Calculated properties

GGA-PBEsol gives monoclinic magnesium cadmium telluride (MgCd₃Te₄) (space group Cm, No. 8) (biaxially strained by +1.2% in the (010) plane) a volume of 34 Å3/atom.

PET-OMat-S (machine-learned potential) gives Zn2SeTe (space group P1) a volume of 27 Å3/atom.